With r²SCAN, we obtain for the recoil ejection of SiF from the surface of SiO2 in the α-cristobalite phase with 4.9 F atoms per nm² on its (101) facet (kick 25° from the outward normal at a random open azimuth to the group SiF as a whole, which has 3 Si-O bonds to the surface and whose Si lies 1.45 Å below the highest atom, 1.63 nm² cell at 0 K) (remark: not checked against measurements) an energy to remove a neutral SiF fragment to infinity without any relaxation of 16.16 eV.
With LDA, we obtain for Ce:HfO2 in the antipolar Pbca phase, 12.5 cation% Ce (in-plane cell vectors of the polar phase's (001) plane scaled by 0% biaxial strain, own orientation of lowest energy, one special quasi-random Hf28Ce4O64 cell) (remark: not checked against measurements) a ΔE relative to the polar Pca2_1 film of -6.9 meV per formula unit.
Calculations on the recoil ejection of Si from the surface of initially bare Si(100), with buckled dimers (p(2×2)), then modified (added Cl: 10.2 per nm²) (kick along the outward normal to the Si atom and not to its ligands, which has 1 Si-Si and 3 Si-Cl bonds to the surface or its ligands and lies 1.03 Å below the highest atom, 1.18 nm² cell at 0 K, one trajectory after a recoil of 4.316 eV) with r²SCAN molecular dynamics yield an angle between the SiCl3 velocity and the surface normal at the moment of escape of 4 deg, a lateral kinetic energy of SiCl3 as it clears the surface of 0.00 eV, a KE_rot + KE_vib of SiCl3 as it clears the surface of 0.57 eV, an E_k(slab) when the SiCl3 gets clear of the surface of 0.23 eV and a largest displacement of any substrate atom when the SiCl3 fragment breaks free of the surface of 0.10 Å.
Calculations on the etch step *GaF + *N + HF(g) + HF(g) → *GaF-F + *N-H + HF(g) (HF splitting its H-F bond over GaF and N, with a second HF as the proton's relay) on GaN(10-10) with all outermost Ga and N atoms singly capped by F and H respectively (0.99 nm² supercell) with HSE06-D3(BJ)//r²SCAN+rVV10 yield a theoretical energy gap E_g of the thin slab with its surface states prior to the reaction of 3.85 eV, a vacuum-referenced highest occupied eigenvalue of the slab prior to the step of -8.71 eV, an E_LUMO − E_vac of the slab before reaction of -4.86 eV, a theoretical thin-slab band gap including surface states after the reaction step and removal of any gaseous product of 3.87 eV, an E_HOMO − E_vac of the slab (after the step, any gaseous product desorbed) of -8.88 eV and a vacuum-aligned lowest unoccupied level of the product slab, free of gaseous products of -5.01 eV.